Simulation summary

Rh₂Ni₅Al₇ (space group P2/m), neutral Ni antisite on the Al site (site 4 of 4), 28-atom cell, from the pure elements; DFT (LDA) (remark: doubtful: it includes the strain energy of another functional's geometry); formation energy: 1.69 eV
Ni₅AsTe₂ (space group I4/mmm), nanosheet, 2 layers; r2SCAN+rVV10; electronic DOS in a window of about ±0.2 eV centered on the Fermi energy: 0.683 states/eV per atom
La₂Rh₂Zn, thin film exposing the (001) face, about 12 Å thick (on the ordered crystal's own axes), with Co for the outermost Rh; DFT-PBEsol; work function Φ: 3.40 eV
trilead tetraoxide (Pb₃O₄) (space group Pbam), Ca-on-Pb substitution (site 2 of 2), 1 in 12; HISS; theoretical largest eigenvalue gap in the neighborhood of the Fermi level: 2.632 eV; theoretical E_gap (HOMO-LUMO): 2.632 eV; vs measured: Pb3O4 (P42/mbc): band gap = 2.1 eV (n-type)